Simulation summary

Q: What does SevenNet-0 (machine-learned potential) give for Ni5Sc in P6/mmm (-1.2% biaxial strain in the (10-10) plane)?
A: The strain-induced change in total energy is 3.485 meV atom⁻¹ and the mean in-plane normal stress in the tension-positive convention is -3.701 GPa.

Q: What does PBE+D3 give for Mg5ZnO6 in C2/m (+1.2% biaxial strain in the (001) plane)?
A: The computed direct gap E_g,dir is 3.585 eV.

Q: What does GGA-PBEsol give for Y3BePS4 in P-43m (-4.5% biaxial strain in the (001) plane)?
A: The computed VBM–CBM gap is 1.20 eV.

Q: What does r²SCAN give for ordered Ta1.5Nb1.5Si2 in Amm2 (+1.6% biaxial strain in the (001) plane)?
A: The DOS near E_F (about ±0.2 eV) is 0.581 states/eV per atom, the strain-induced change in total energy is 9.442 meV atom⁻¹ and the mean in-plane normal stress in the tension-positive convention is 5.930 GPa.